DFT results

When cubic Al2NSc6 (Fm-3m, No. 225) is calculated with DFT-PBEsol, the average DOS within approximately ±0.4 eV of the Fermi level is 0.805 states/eV per atom.
When N5P3 (amorphous) is measured, the optical gap is 5.1 eV (film, approximate value). When the point defect As(P) (site 2 of 2) in alpha-N5P3 (C2/c, No. 15) (As doping level: 8.33%) is calculated with DFT-PBEsol, the calculated maximum gap around the Fermi energy is 3.295 eV and the calculated energy of the lowest unoccupied state relative to the highest occupied state is 3.295 eV.
When P substituting for N (site 3 of 5) in Ga5AlN5As (Cm) (1 in 15) is calculated with HSEsol, the average DOS within approximately ±0.4 eV of the Fermi level is 0.026 states/eV per atom.
When F6Li2Si (P321) is measured, the formation enthalpy is -2880 kJ/mol (298.15 K). We ran DFT (r2SCAN) on trigonal F6Li2Si (P321, No. 150) and found that its enthalpy of formation is -3.38 eV/atom.
When the (110) surface of TiGeO4 (C2/m) (3.5 Å film) is calculated with DFT-PBEsol, the calculated minimum vertical band gap is 2.953 eV.
When Mn8In (I4/mmm) is calculated with vdW-DF-cx, the average DOS within approximately ±0.4 eV of the Fermi level is 1.250 states/eV per atom.
We ran HISS on a (010)-oriented orthorhombic O2Te surface (Ima2, No. 46) (13.1 Å thick film) and found that its electron affinity (EA) is 3.74 eV.
When an atomically thin sheet of monoclinic Cl2HgO2Pb2 (C2/m, No. 12) (1L nanosheet) is calculated with DFT (LDA), the electron affinity (EA) is 3.33 eV.